First-principles data

Formula; System; Theory; Remark; Result
clean Si(001)-2×1; band of the As-H stretch of AsH2 bonded to Si (2 modes per cell) at the reacting site after the step AsH3(g) → AsH2* + H* (at the two atoms of one dimer (bare Si and bare Si)), 2.4 nm² cell; r²SCAN+rVV10; "not checked against measurements; this method's intensities are noisy on Si and Ge, and weak ones by twofold or more; the product may have lower forms"; infrared intensity (per cell, field normal to the surface) 2.0 km/mol
α-cristobalite SiO2(101) with 4.9 single silanols per nm²; "band of the Si-O stretch of OH bonded to Si (mixed with the motion of the slab's own bonds; bend of OH bonded to Si; the higher in wavenumber of 2 such; one mode per cell) at the reacting site after the step O-H* + SiPh(OMe)3 → O-SiPh(OMe)2* + MeOH, 1.6 nm² cell"; DFT-PBEsol; "not checked against measurements; the product may have lower forms; rough, from few k-points"; infrared intensity (per cell, summed over both in-plane directions) 42 km/mol